First-principles data

Ga2 Nb1 Ti2 [P4/mbm] / r²SCAN / density ρ 6.667 g/cc / mean NN distance 2.575 Å / a 7.004 Å / unit-cell parameter c 3.332 Å / average of the 6 shortest interatomic distances from the Ti site 2.668 Å
TiNi2Zn [P4/mmm] / r²SCAN / density ρ 7.662 g/cc / mean NN distance 2.535 Å / a 2.996 Å / unit-cell parameter c 5.567 Å / average of the 14 shortest interatomic distances from the Zn site 2.703 Å
NbCo4Ge5 [P4/mmm] / GGA-PBEsol / density ρ 8.971 g/cc / mean NN distance 2.518 Å / a 2.909 Å / unit-cell parameter c 15.13 Å / average distance from the Ge site to the atoms in its nearest-neighbour shell 2.499 Å
Fe1 Ga1 Rh2 [P4/mmm] / GGA-PBEsol / density ρ 10.45 g/cc / mean NN distance 2.574 Å / a 2.976 Å / unit-cell parameter c 5.942 Å / average of the 14 shortest interatomic distances from the Ga site 2.745 Å
Co1 Lu3 O1 [R-3c] / r²SCAN / density ρ 11.10 g/cc / mean NN distance 2.368 Å / a 6.334 Å / unit-cell parameter c 15.50 Å / average of the 3 shortest interatomic distances from the Co site 2.514 Å
Ag1 Cu1 Pd4 [C2/m] / r²SCAN / density ρ 11.13 g/cc / mean NN distance 2.704 Å / a 8.699 Å / lattice constant b 3.942 Å / unit-cell parameter c 5.488 Å / β (conventional cell) 108.8 deg
Pt2AgIn4 [R-3m] / r²SCAN / density ρ 10.31 g/cc / mean NN distance 2.745 Å / a 4.344 Å / unit-cell parameter c 28.31 Å / average of the 8 shortest interatomic distances from the Pt site 2.762 Å
Cr1 Rb3 Te4 [I-43m] / GGA-PBEsol / density ρ 4.310 g/cc / mean NN distance 2.858 Å / a 8.577 Å / average distance from the Te site to the atoms in its nearest-neighbour shell 2.472 Å